When Co2Cu5 [C2/m] is calculated with DFT-PBEsol, the density of states within about 0.2 eV of the Fermi level is 0.666 states/eV per atom, the spin polarisation near the Fermi level is -49.48 % and the largest spin moment on one atom is 1.551 μB.
When AgBr6Cs2Cu(100) [I4/mmm] (7.4 Å film) is calculated with DFT-HSE06, the computed band gap is 1.43 eV.